Computed values

Within r2SCAN+D3(BJ)-ATM, SrCa4O5 in C2/m is found to have a volume per atom of 14 Å^3/atom.
Within r²SCAN, a (010)-cut slab of In5Ge (roughly 8 Å in thickness, outermost In sites occupied by Sn) (remark: doubtful) is found to have a work function Φ of 3.7 eV.
Ca3Ag2AuPSb2 in Amm2 was studied in r2SCAN+rVV10 (remark: doubtful: it includes the strain energy of another functional's geometry), where its E_f equals -0.8 eV per atom.
Within GGA-PBEsol, the (010) surface of SrIrCuO5 in C2/c (9.4 Å thin film) (remark: doubtful) is found to have a work function Φ of 4.8 eV.